## ordered In0.5Al0.5P0.5Sb0.5 in R3m, #160, point defect Se_Sb, site fraction 1/7
DFT-PBEsol results
remark: doubtful: it includes the strain energy of another functional's geometry
substitutional energy: -0.88 eV

## YSc5N6 in P2/m, Ga substituting for Sc (site 1 of 3), 1 in 10
DFT-PBEsol results
substitutional energy: 4.32 eV

## NiGa2S4 (nickel gallium sulfide), point defect In_Ga in a sheet, site fraction 1/8
PET-OMat-S (machine-learned potential) results
remark: not the ground state
substitutional energy: 0.50 eV

## MoTaS3Se in P3m1, #156, point defect P_S (site 1 of 3), site fraction 1/12
r2SCAN+D3(BJ) results
substitutional energy: 2.22 eV